Br-terminated Si(001)-(2×1), neutral Bi atom on Si's site, surface supercell of 2.36 nm² by RPBE//r2SCAN+rVV10 (remark: r2SCAN+rVV10 missed its lab check) -> E(layer 6) − E(layer 9) 0.00 eV, segregation energy from layer 9 to the outermost layer with the Br at that surface site desorbed as ½ Br2, negative if favored -1.02 eV